{"formula": "a-SiO2 (4.1 OH/nm²)", "case": "reaction O-[C3H9Si]* + MoOF4 → O-MoOF3* + [C3H9Si]F at a full inhibitor layer of (dimethylamino)trimethylsilane (bound by SiMe3(NMe2) + H* → SiC3H9* + C2H7N; 2.8 per nm²), 1.45 nm² periodic slab model", "xc": "r2SCAN+rVV10", "remark": "an unconfirmed saddle; one patch of a glass that a learned potential made; the slab has a lower form", "reacting Si-F distance at the transition state [Å]": 1.94, "reacting Mo-O distance at the transition state [Å]": 2.00, "reacting Si-O distance at the transition state [Å]": 2.14, "reacting Mo-F distance at the transition state [Å]": 2.06}